We ran DFT-PBE on Ga$_{2}$AlAs$_{3}$ [I-4m2, #119] ((001) in-plane biaxial strain of +1%) and found that its strain energy E$_{s}$ is 1.440 meV/atom and its average in-plane stress (σ$_{xx}$ + σ$_{yy}$)/2 (tensile > 0) is 1.029 GPa.

We ran PET-OMAD-S (machine-learned potential) on alpha-cadmium sulphate (+3% equibiaxial strain in (001), other strain components zero) and found that its strain energy E$_{s}$ is 10.59 meV/atom and its average in-plane stress (σ$_{xx}$ + σ$_{yy}$)/2 (tensile > 0) is 4.240 GPa.

When Mg$_{2}$SnGeO$_{6}$ [Cm, #8] ((100) in-plane biaxial strain of -1.6%) is calculated with MACE-MPA-0 (machine-learned potential), the strain energy E$_{s}$ is 3.564 meV/atom and the average in-plane stress (σ$_{xx}$ + σ$_{yy}$)/2 (tensile > 0) is -2.962 GPa.

When zincblende zinc(II) selenide ((111) in-plane biaxial strain of +1%) is calculated with PET-OMat-S (machine-learned potential), the strain energy E$_{s}$ is 1.750 meV/atom and the average in-plane stress (σ$_{xx}$ + σ$_{yy}$)/2 (tensile > 0) is 1.163 GPa.

When L12 Fe$_{3}$Pt (uniaxial strain ε = -1% along [001]) is calculated with PET-OMat-S (machine-learned potential), the strain energy E$_{s}$ is 0.139 meV/atom and the axial stress under uniaxial loading (tensile positive) is -0.348 GPa.

We ran Stillinger-Weber (force field) on HgZnSTe [P3m1] (-0.75% biaxial strain in the (0001) plane) and found that its strain energy E$_{s}$ is 1.054 meV/atom and its average in-plane stress (σ$_{xx}$ + σ$_{yy}$)/2 (tensile > 0) is -0.868 GPa.

We ran DFT (r2SCAN) on Ti$_{2}$CSn MAX phase (+0.75% shear deformation between [11-20] and [1-100]) and found that its strain energy E$_{s}$ is 0.239 meV/atom and its shear stress is 0.704 GPa.

We ran DFT (r2SCAN) on InAlSb$_{2}$ [R3m, #160] (+4.5% shear deformation between [1-100] and [0001]) and found that its strain energy E$_{s}$ is 4.724 meV/atom and its shear stress is 1.032 GPa.